Computed values

When Bi replacing Zr in Pb2ZrTiO6 in R3m is calculated with HSE06 (remark: this charge state isn't settled), the nearest-neighbor Bi-O distance (charge state +1) is 2.03 Å, the off-centre displacement of the Bi atom at charge +1 is 0.11 Å, the nearest-neighbor Bi-O distance (charge state -1) is 2.19 Å and the off-centre displacement of the Bi atom at charge -1 is 0.07 Å. We ran DD-RSH-CAM on Bi replacing Ti in tetragonal PbTiO3 and found that its nearest-neighbor Bi-O distance (charge state +1) is 1.97 Å, its off-centre displacement of the Bi atom at charge +1 is 0.14 Å, its nearest-neighbor Bi-O distance (charge state -1) is 2.16 Å and its off-centre displacement of the Bi atom at charge -1 is 0.18 Å. When Bi replacing Nb in ferroelectric LiNbO3 is calculated with r2SCAN (remark: this charge state isn't settled), the nearest-neighbor Bi-O distance (charge state +4) is 2.01 Å and the off-centre displacement of the Bi atom at charge +4 is 0.16 Å. We ran HSE06 on Bi replacing Ba in tetragonal BaTiO3 in P4mm (remark: the perfect host is probably unstable at 0 K) and found that its nearest-neighbor Bi-O distance (charge state +1) is 2.23 Å and its off-centre displacement of the Bi atom at charge +1 is 0.61 Å.